crystal & space group & case & functional & calculated band gap [eV] & lab value \\
\hline
Nb$_4$N$_5$ & I4/m, #87 & biaxial ε$_∥$ = +0.8%, (001) plane & HSEsol & 0.0 & - \\
wurtzite-derived Mg$_2$SbN$_3$ & Cmc2$_1$, #36 & - & GW (G0W0 from r²SCAN) & 3.0 & - \\
C40 TiSi$_2$ & - & - & TM & 0.0 & TiSi2 (ε): band gap 0 eV (metallic, no gap) \\
B$_4$P$_2$AsSb & P$\bar{4}$m2, #115 & - & TPSS & 0.7 & - \\
F & Fmmm & at 2 GPa & HSE06+D3(BJ) & 5.9 & - \\
Sr$_4$As$_2$HBr & R$\bar{3}$m, #166 & - & r2SCAN & 1.8 & - \\
Sn$_6$STe$_5$ & P$\bar{3}$m1, #164 & biaxial ε$_∥$ = -4.5%, (10$\bar{1}$0) plane & HSE06 & 0.0 & - \\
ordered GaAs$_{0.5}$Sb$_{0.5}$ & Cm, #8 & +1.5% strain applied along the [100] axis & CAM-B3LYP & 3.0 & unstrained GaAs0.5Sb0.5 (alloy, F-43m): band gap 0.81 eV \\
Al$_7$PSb$_6$ & I$\bar{4}$m2, #119 & - & r²SCAN+SOC & 1.0 & - \\
MgCN2 & R-3m & - & evGW0@PBEsol & 6.3 & - \\
Ba2Zn4Bi3P & C222 & -1.5% biaxial strain in the (001) plane & SOGGA & 0.0 & - \\
WNbC & P-3m1 & - & WC & 0.0 & - \\